Simulation summary

When a surface Hf atom (bonded to 4 O and 2 F, and to F of the adsorbate; 1.0 Å below the adsorbate-free surface's top heavy atom) beside intact adsorbed MoF6 on HfO2(001) (monoclinic, fluorinated, bridging F: 7.6 nm⁻²) (coverage 0.95 per nm²) is calculated with r2SCAN+rVV10 (remark: one of several forms of this termination; the surface is metastable, as it has a lower form; partly dissociated, with a bond stretched by over 18%; at best metastable, as a reacted form is lower), the smallest bond length d(Hf–O) is 2.02 Å, the longest Hf–O bond length is 2.25 Å, the smallest bond length d(Hf–F) is 2.05 Å, the longest Hf–F bond length is 2.12 Å and the Hf–F bond length to the adsorbate is 2.15 Å.